MnFe₂CoPd₂ in P2/m
functional: DFT (PBE)
mean bond length between the Pd site and its 13 nearest neighbours: 2.752 Å

Co3PdSiGe in Pm
functional: DFT (PBE)
mean bond length between the Pd site and its 13 nearest neighbours: 2.672 Å